## YVAl6 in #107, (100) slab, 4.0 Å film
DFT-LDA results
near-Fermi-level density of states (DOS, window half-width ≈ 0.2 eV): 0.903 states/eV per atom